{"formula": "anti-Ruddlesden–Popper Ca4As2O", "sg": "I4/mmm", "case": "light: lamp, lifetime: 1, gap: HSE06, bands: semilocal, shift: -0.13", "xc": "AMSET (on r2SCAN's bands)", "remark": "with an input set by hand", "μe in the photovoltaic cell [cm2/V·s]": 62.3, "μh in the photovoltaic cell [cm2/V·s]": 21.3}
{"formula": "Co₅Ir₃", "sg": "#15", "xc": "DFT (r2SCAN)", "density [g/cm3]": 14.76, "energy relative to competing phases [meV atom⁻¹]": 34, "E_coh [eV atom⁻¹]": 5.59, "N(EF) [per eV per atom]": 0.90}